Simulation summary

Crystal; Space group; Case; Functional; Remark; Result
Au₃BiCa₂; P6/mmm, no. 191; substitutional Zr impurity at the Ca site (next to 12 Au and 2 Ca), substitution level 1/12; r2SCAN+SOC; doubtful; substitutional energy 0.73 eV
TaNbSn; I4mm; (110) surface, 12.4 Å film; DFT (r2SCAN); -; average DOS within approximately ±0.2 eV of the Fermi level 0.972 states/eV per atom
InPRh₂(100) slab; Pmmn, no. 59; 7.1 Å thin film; DFT (r2SCAN); -; average DOS within approximately ±0.2 eV of the Fermi level 0.359 states/eV per atom
Al₆Ru₅; C2/m, no. 12; neutral Ru self-interstitial, periodic cell with 33 atoms; DFT (r2SCAN); -; maximum host-atom displacement 0.045 Å